According to RPBE, BrClH4MnO2 in Cm (remark: doubtful: it includes the strain energy of another functional's geometry) has an alloy formation enthalpy from the C2/m parent compounds H4MnO2Cl2 and H4MnO2Br2 of 2.601 meV per atom.